DFT (r2SCAN) predicts that the uranium technetium carbide UTcC2 (space group Pnma) has a density of states within about 0.4 eV of the Fermi level of 1.204 states/eV per atom.

DFT (PBEsol) predicts that a neutral Al vacancy (next to 10 Al and 2 Cr) in CrAl8 (space group I4/mmm) (27-atom cell) has a density of states within about 0.4 eV of the Fermi level of 0.527 states/eV per atom and a largest spin moment on one atom of 1.974 μB.

DFT (PBEsol) gives a neutral nitrogen self-interstitial (N(i)) in Zr5N5O2 (space group C2/m) (cell size N_atoms = 36) a density of states within about 0.4 eV of the Fermi level of 0.095 states/eV per atom.

hybrid DFT (HSE06) predicts that CoPt2 (space group I41/amd) has a density of states within about 0.4 eV of the Fermi level of 0.399 states/eV per atom, a spin polarisation near the Fermi level of -12.49 % and a largest spin moment on one atom of 2.490 μB.

vdW-DF-cx gives a neutral gallium self-interstitial (Ga(i)) in Sr-La-Ga compound SrLaGa2 (space group P-1) (cell size N_atoms = 32) a density of states within about 0.4 eV of the Fermi level of 0.763 states/eV per atom.

hybrid DFT (HSE06) gives lanthanum at the vanadium position (La(V)) (12-fold site) in vanadium boride V3B2 (space group P4/mbm) (on 1 of 18 sublattice sites) a density of states within about 0.4 eV of the Fermi level of 0.272 states/eV per atom.

r²SCAN+D3(BJ)+SOC gives the tantalum niobium nitride Ta5Nb3N8 (space group Amm2) a density of states within about 0.4 eV of the Fermi level of 0.162 states/eV per atom and an energy of mixing from NbN and TaN in the P63/mmc structure of -3.469 meV/atom.

DFT (PBEsol) predicts that the Mg-Ga compound Mg3Ga (space group Fmmm) has a density of states within about 0.4 eV of the Fermi level of 0.391 states/eV per atom.

DFT (r2SCAN) predicts that a neutral missing gallium atom (VGa) (site 3 of 3) in Mg-La-Au-Ga compound MgLa2Au3Ga4 (space group P-4m2) (cell size N_atoms = 30) has a density of states within about 0.4 eV of the Fermi level of 0.487 states/eV per atom.

DFT (PBEsol) gives copper at the cobalt position (CuCo) in Fe-Co-Pd-Ni compound Fe6Co2PdNi3 (space group P2/m) (on 1 of 4 sublattice sites) a density of states within about 0.4 eV of the Fermi level of 0.950 states/eV per atom, a spin polarisation near the Fermi level of -30.94 %, a net spin moment of the cell of 39.92 μB and a largest spin moment on one atom of 2.658 μB.

rVV10 predicts that tin at the antimony position (SnSb) (8-fold site) in strontium manganese antimonide SrMnSb2 (space group P4/nmm) (on 1 of 16 sublattice sites) (remark: not the ground state) has a density of states within about 0.4 eV of the Fermi level of 0.770 states/eV per atom, a spin polarisation near the Fermi level of -19.20 %, a net spin moment of the cell of 31.9 μB and a largest spin moment on one atom of 3.711 μB.

GAM predicts that Ta substituting for Ca in CaPtGe (space group P213) (1 in 8) has a density of states within about 0.4 eV of the Fermi level of 0.449 states/eV per atom.

r²SCAN+SOC gives Te substituting for As (next to 3 B and 1 In) in InB5P3As3 (space group Cm) (1 in 9) a density of states within about 0.4 eV of the Fermi level of 0.173 states/eV per atom.

optPBE-vdW predicts that the Nb-W-Mo compound Nb3W2Mo2 (space group Fmmm) has a density of states within about 0.4 eV of the Fermi level of 0.639 states/eV per atom.

DFT (r2SCAN) predicts that lithium at the gallium position (LiGa) (11-fold site) in Ti-Ir-Ga compound TiIrGa5 (space group P4/mmm) (on 1 of 20 sublattice sites) (remark: doubtful: the cells may differ in a second way, such as a distortion that only some of them made, so their differences needn't come from the stated change) has a density of states within about 0.4 eV of the Fermi level of 0.339 states/eV per atom.

WC gives platinum at the gold position (PtAu) (site 1 of 3) in lanthanum gold aluminum silicide La2Au4Al3Si (space group P-4m2) (on 1 of 16 sublattice sites) a density of states within about 0.4 eV of the Fermi level of 0.516 states/eV per atom.